First-principles data

| Compound | Space group | Method | Result |
|---|---|---|---|
| Lu4Ra3O9(02-27) surface | R-3, #148 | r²SCAN | surface energy 1.0 J/m² |
| In2Zn3CdAg2S8 | P1, #1 | Boltzmann equation in the hybrid HSE06 | share of the lattice thermal conductivity that is tunnelling between modes at 300 K by the Boltzmann equation in HSE06 2.96 %; ratio of the lattice thermal conductivity in HSE06 at 300 K in the best direction to that in the worst 1.17; lattice thermal conductivity in HSE06 at 300 K in the worst direction 3.65 W/(m K); mean width of the phonons, as a share of their frequency, in HSE06 at 300 K 1.7 %; mean lattice thermal conductivity at 300 K by the Boltzmann equation in HSE06 3.89 W/(m K) |